* Si(100)-(2×1) with H-saturated dimers (1 H on each dimer Si), recoil ejection of H from the surface, T = 0 K, cell area A = 1.18 nm², outward recoil ⊥ surface, outermost H bound to 1 surface Si: r2SCAN molecular dynamics (remark: not checked against measurements) estimated residual outward kinetic energy of H after escape, for a recoil energy of 3.724 eV 0.11 eV, estimated residual outward kinetic energy of H after escape, for a recoil energy of 5.21 eV 1.64 eV